At the mBEEF level, CuAu-ordered CuGaTe2 shows a strong-absorption onset (α = 10 μm⁻¹) of 1.335 eV, a 589 nm reflectivity of 30.58 %, a 589 nm refractive index of 3.191, an absorption index k at 589 nm of 0.907, a 193 nm refractive index of 1.879 and an absorption index k at 193 nm of 2.093. In experiments on CuGaTe2 (I-42d), the refractive index is 2.83 (at 2480 nm). At the DFT (PBEsol) level, tetragonal RuCuC5N6O (space group I4mm, no. 107) shows a strong-absorption onset (α = 10 μm⁻¹) of 2.821 eV, a 589 nm reflectivity of 11.28 %, a 589 nm refractive index of 2.010, an absorption index k at 589 nm of 0.042, a 193 nm refractive index of 1.696 and an absorption index k at 193 nm of 0.820. According to evGW@r²SCAN, tetragonal LiAgCrO4 (space group I-4, no. 82) (+3.6% uniaxial deformation along [001], cell otherwise fixed) has a strong-absorption onset (α = 10 μm⁻¹) of 5.854 eV, a 589 nm reflectivity of 8.955 %, a 589 nm refractive index of 1.854, an absorption index k at 589 nm of 0.000, a 193 nm refractive index of 2.478 and an absorption index k at 193 nm of 1.498. At the hybrid DFT (HSE06) level, rhombohedral CaPO3 (space group R-3, no. 148) shows a strong-absorption onset (α = 10 μm⁻¹) of 3.717 eV, a 589 nm reflectivity of 15.81 %, a 589 nm refractive index of 2.320, an absorption index k at 589 nm of 0.000, a 193 nm refractive index of 1.849 and an absorption index k at 193 nm of 0.888. According to M06-HF, BaCu2Se2 (space group Pnma) (+1.5% biaxial strain in the (001) plane) has a strong-absorption onset (α = 10 μm⁻¹) of 7.326 eV, a 589 nm reflectivity of 13.13 %, a 589 nm refractive index of 2.137, an absorption index k at 589 nm of 0.000, a 193 nm refractive index of 2.553 and an absorption index k at 193 nm of 0.000. At the DFT (r2SCAN) level, LiSc2NbO6 (space group R3) shows a strong-absorption onset (α = 10 μm⁻¹) of 4.401 eV, a 589 nm reflectivity of 13.98 %, a 589 nm refractive index of 2.194, an absorption index k at 589 nm of 0.000, a 193 nm refractive index of 2.378 and an absorption index k at 193 nm of 1.089. According to MS2, orthorhombic BeHg3SeTe3 (space group Amm2, no. 38) (at a pressure of 3 GPa) has a strong-absorption onset (α = 10 μm⁻¹) of 1.758 eV, a 589 nm reflectivity of 37.69 %, a 589 nm refractive index of 3.794, an absorption index k at 589 nm of 1.173, a 193 nm refractive index of 1.676 and an absorption index k at 193 nm of 2.265. According to vdW-DF2, orthorhombic AuS2TaO7 (space group Cmcm, no. 63) has a strong-absorption onset (α = 10 μm⁻¹) of 3.595 eV, a 589 nm reflectivity of 15.50 %, a 589 nm refractive index of 2.298, an absorption index k at 589 nm of 0.045, a 193 nm refractive index of 1.684 and an absorption index k at 193 nm of 0.835. At the B1WC level, ZrSeTe (space group I212121) shows a strong-absorption onset (α = 10 μm⁻¹) of 2.431 eV, a 589 nm reflectivity of 25.79 %, a 589 nm refractive index of 3.063, an absorption index k at 589 nm of 0.013, a 193 nm refractive index of 1.283 and an absorption index k at 193 nm of 1.295. At the hybrid DFT (HSE06) level, cubic Li6PO5I (space group F-43m, no. 216) shows a strong-absorption onset (α = 10 μm⁻¹) of 7.593 eV, a 589 nm reflectivity of 6.923 %, a 589 nm refractive index of 1.714, an absorption index k at 589 nm of 0.000, a 193 nm refractive index of 2.047 and an absorption index k at 193 nm of 0.000. At the DFT (r2SCAN) level, tetragonal Cs5AuO2Te (space group P4/mmm, no. 123) (+1.5% uniaxial deformation along [001], cell otherwise fixed) shows a strong-absorption onset (α = 10 μm⁻¹) of 2.725 eV, a 589 nm reflectivity of 12.69 %, a 589 nm refractive index of 2.107, an absorption index k at 589 nm of 0.021, a 193 nm refractive index of 1.433 and an absorption index k at 193 nm of 0.926. At the TASK level, SiO2 (space group P6322) (-2.4% uniaxial strain along [11-20]) shows a strong-absorption onset (α = 10 μm⁻¹) of 10.85 eV, a 589 nm reflectivity of 2.488 %, a 589 nm refractive index of 1.375, an absorption index k at 589 nm of 0.000, a 193 nm refractive index of 1.431 and an absorption index k at 193 nm of 0.000. In experiments on unstrained SiO2 (quartz, P3121), the refractive index is 1.544 (at 589 nm, birefringent). At the SCAN level, monoclinic Pb2HgO2Cl2 (space group C2/m, no. 12) shows a strong-absorption onset (α = 10 μm⁻¹) of 3.429 eV, a 589 nm reflectivity of 17.30 %, a 589 nm refractive index of 2.424, an absorption index k at 589 nm of 0.000, a 193 nm refractive index of 2.240 and an absorption index k at 193 nm of 1.350. At the mBEEF level, rhombohedral ordered LuMo0.5W0.5N3 (space group R3, no. 146) shows a strong-absorption onset (α = 10 μm⁻¹) of 1.976 eV, a 589 nm reflectivity of 41.86 %, a 589 nm refractive index of 4.484, an absorption index k at 589 nm of 0.880, a 193 nm refractive index of 2.335 and an absorption index k at 193 nm of 1.512. According to DFT (r2SCAN), tetragonal Sr2Al2O5 (space group P4/mmm, no. 123) has a strong-absorption onset (α = 10 μm⁻¹) of 5.024 eV, a 589 nm reflectivity of 9.468 %, a 589 nm refractive index of 1.889, an absorption index k at 589 nm of 0.000, a 193 nm refractive index of 2.107 and an absorption index k at 193 nm of 0.200. According to PBEsol+D3, tetragonal Ga2SiSe (space group I-42d, no. 122) (applied [100]–[001] shear of +4.5%) has a strong-absorption onset (α = 10 μm⁻¹) of 1.675 eV, a 589 nm reflectivity of 43.77 %, a 589 nm refractive index of 4.278, an absorption index k at 589 nm of 1.604, a 193 nm refractive index of 1.037 and an absorption index k at 193 nm of 2.466. At the hybrid DFT (HSE06) level, YScCO (space group P63mc) shows a strong-absorption onset (α = 10 μm⁻¹) of 2.396 eV, a 589 nm reflectivity of 27.43 %, a 589 nm refractive index of 3.199, an absorption index k at 589 nm of 0.036, a 193 nm refractive index of 2.191 and an absorption index k at 193 nm of 1.190. At the DFT (PBEsol) level, tetragonal CaPb4S5 (space group I4/m, no. 87) shows a strong-absorption onset (α = 10 μm⁻¹) of 1.748 eV, a 589 nm reflectivity of 42.96 %, a 589 nm refractive index of 4.616, an absorption index k at 589 nm of 0.912, a 193 nm refractive index of 1.035 and an absorption index k at 193 nm of 2.205. According to revTPSS, orthorhombic ordered In0.25Al0.75As0.75P0.25 (space group Amm2, no. 38) (applied [100]–[001] shear of +1.5%) has a strong-absorption onset (α = 10 μm⁻¹) of 2.542 eV, a 589 nm reflectivity of 33.14 %, a 589 nm refractive index of 3.703, an absorption index k at 589 nm of 0.184, a 193 nm refractive index of 1.250 and an absorption index k at 193 nm of 2.618. According to DFT (r2SCAN), Cu2MgSiSSe3 (space group Cm) (on the lattice of Cu2MnSiSSe3) has a strong-absorption onset (α = 10 μm⁻¹) of 2.602 eV, a 589 nm reflectivity of 25.00 %, a 589 nm refractive index of 2.995, an absorption index k at 589 nm of 0.118, a 193 nm refractive index of 2.525 and an absorption index k at 193 nm of 1.724. According to hybrid DFT (HSE06), Cs6TaNbSe8 (space group P-43m) (on the lattice of Cs6TaNbPo8) has a strong-absorption onset (α = 10 μm⁻¹) of 3.111 eV, a 589 nm reflectivity of 11.59 %, a 589 nm refractive index of 2.032, an absorption index k at 589 nm of 0.000, a 193 nm refractive index of 1.565 and an absorption index k at 193 nm of 0.682. At the r²SCAN-L level, tetragonal ZnBiNO (space group P4/nmm, no. 129) (at a pressure of 12 GPa) shows a strong-absorption onset (α = 10 μm⁻¹) of 2.107 eV, a 589 nm reflectivity of 39.91 %, a 589 nm refractive index of 4.381, an absorption index k at 589 nm of 0.457, a 193 nm refractive index of 1.890 and an absorption index k at 193 nm of 1.544. According to DFT (r2SCAN), ilmenite-type ZnGeO3 (space group R-3, no. 148) (-1.5% (11-20) biaxial strain) has a strong-absorption onset (α = 10 μm⁻¹) of 4.816 eV, a 589 nm reflectivity of 11.12 %, a 589 nm refractive index of 2.000, an absorption index k at 589 nm of 0.000, a 193 nm refractive index of 2.284 and an absorption index k at 193 nm of 0.341. According to TASK, monoclinic Cr3AgO8 (space group C2/m, no. 12) has a strong-absorption onset (α = 10 μm⁻¹) of 1.325 eV, a 589 nm reflectivity of 26.05 %, a 589 nm refractive index of 2.500, an absorption index k at 589 nm of 1.128, a 193 nm refractive index of 1.583 and an absorption index k at 193 nm of 1.150. According to DFT (PBEsol), beta-CsPbBr3 has a strong-absorption onset (α = 10 μm⁻¹) of 2.748 eV, a 589 nm reflectivity of 19.55 %, a 589 nm refractive index of 2.578, an absorption index k at 589 nm of 0.130, a 193 nm refractive index of 1.791 and an absorption index k at 193 nm of 0.725. At the DFT (r2SCAN) level, tetragonal ordered Sn0.25Ge0.5Si0.25S2 (space group P-4, no. 81) shows a strong-absorption onset (α = 10 μm⁻¹) of 3.211 eV, a 589 nm reflectivity of 19.72 %, a 589 nm refractive index of 2.597, an absorption index k at 589 nm of 0.000, a 193 nm refractive index of 2.112 and an absorption index k at 193 nm of 1.694. According to DFT (r2SCAN), triclinic BaAg2SnSe3Te (space group P1, no. 1) (-1% (001) biaxial strain) has a strong-absorption onset (α = 10 μm⁻¹) of 2.088 eV, a 589 nm reflectivity of 29.54 %, a 589 nm refractive index of 3.303, an absorption index k at 589 nm of 0.485, a 193 nm refractive index of 1.671 and an absorption index k at 193 nm of 1.982. According to rev-vdW-DF2, hexagonal MoS2 (space group P-6m2, no. 187) has a strong-absorption onset (α = 10 μm⁻¹) of 1.886 eV, a 589 nm reflectivity of 39.95 %, a 589 nm refractive index of 4.365, an absorption index k at 589 nm of 0.539, a 193 nm refractive index of 1.516 and an absorption index k at 193 nm of 2.354. As measured, MoS2 (hexagonal, P63/mmc) has a refractive index of 4.7 (at 589 nm, single value for anisotropic crystal). According to SOGGA11, tetragonal SNF (space group P-42_1c, no. 114) (at a pressure of 3 GPa) has a strong-absorption onset (α = 10 μm⁻¹) of 4.394 eV, a 589 nm reflectivity of 11.74 %, a 589 nm refractive index of 2.042, an absorption index k at 589 nm of 0.000, a 193 nm refractive index of 1.737 and an absorption index k at 193 nm of 1.153. At the DD-r²SCANH level, monoclinic NaP3O8 (space group C2/m, no. 12) shows a strong-absorption onset (α = 10 μm⁻¹) of 10.49 eV, a 589 nm reflectivity of 4.292 %, a 589 nm refractive index of 1.523, an absorption index k at 589 nm of 0.000, a 193 nm refractive index of 1.589 and an absorption index k at 193 nm of 0.000. According to DFT (PBEsol), rhombohedral Al6PAs5 (space group R3, no. 146) (constrained to the Ga6PAs5 lattice) has a strong-absorption onset (α = 10 μm⁻¹) of 2.818 eV, a 589 nm reflectivity of 32.63 %, a 589 nm refractive index of 3.664, an absorption index k at 589 nm of 0.008, a 193 nm refractive index of 1.171 and an absorption index k at 193 nm of 2.603. At the rev-vdW-DF2 level, trigonal ZrPt2S4Se2 (space group P3m1, no. 156) shows a strong-absorption onset (α = 10 μm⁻¹) of 1.181 eV, a 589 nm reflectivity of 49.63 %, a 589 nm refractive index of 3.620, an absorption index k at 589 nm of 2.721, a 193 nm refractive index of 1.886 and an absorption index k at 193 nm of 1.883.